DFT results

At the r2SCAN+rVV10 level, PtMg$_{2}$Ca (space group Cmcm) shows a net magnetization of 0.00 μ_B/atom. According to r2SCAN, from the Fermi surface, AlRh$_{2}$Y$_{2}$ (space group Immm) has a mean plasma energy ħω_p of 3.64 eV. According to DFT (r2SCAN), Ga$_{7}$AuCa$_{2}$ (space group P4mm) has a ΔH$_{f}$ of -0.50 eV atom⁻¹. At the DFT (r2SCAN) level, the (1 0 0) surface plane of Pr3InO (space group Pm-3m) shows a surface energy σ of 0.97 J m⁻². According to DFT (r2SCAN), Ni$_{16}$Sc$_{6}$Si$_{7}$ (space group Fm$\bar{3}$m) has a density ρ of 6.38 g/cm^3, a signed distance to the hull of all other phases (positive above) of -51 meV per atom, a crystal binding energy relative to isolated atoms of 5.29 eV atom⁻¹ and an electronic density of states at the Fermi level N(E$_{F}$) of 0.66 per eV per atom. At the DFT (r2SCAN) level, In$_{3}$Ti$_{4}$ (space group I4/mmm) shows a largest atomic magnetic moment of 1.11 μB, a magnetization of 0.00 T, an absolute spin polarisation at the Fermi level of 0.00 % and an energy gain of the FM state over the most stable alternative spin configuration of -20 meV per magnetic atom. At the DFT (r2SCAN) level, AlCo$_{4}$Fe (space group P3m1) shows a largest atomic magnetic moment of 2.99 μB, a magnetization of 1.65 T, an absolute spin polarisation at the Fermi level of 57 % and an energy gain of the FM state over the most stable alternative spin configuration of 96 meV per magnetic atom. According to r2SCAN+rVV10, Zn$_{2}$NBr (space group Pnma) has a compression modulus of 69 GPa. At the r2SCAN+rVV10 level, LaSF (lanthanum fluoride sulfide) (space group P4/nmm) shows a compression modulus of 102 GPa. According to r2SCAN+rVV10, GaLa$_{2}$Ge$_{2}$ (space group C2/m) has a ΔH$_{f}$ of -0.89 eV atom⁻¹. At the DFT (r2SCAN) level, tau-Co$_{23}$B$_{6}$ shows a density ρ of 8.45 g/cm^3, a signed distance to the hull of all other phases (positive above) of 34 meV per atom, a crystal binding energy relative to isolated atoms of 5.11 eV atom⁻¹ and an electronic density of states at the Fermi level N(E$_{F}$) of 0.78 per eV per atom. At the MS2 level, LaPd2In2 (space group P21/m) shows a net magnetization of 0.00 μ_B/atom.